Within SG4, HfTe2 in R-3m is found to have a density of electronic states g(E) within roughly 0.2 eV on either side of the Fermi level of 0.258 states/eV per atom and a Fermi velocity averaged over the Fermi surface of 4.630 10⁵ m/s.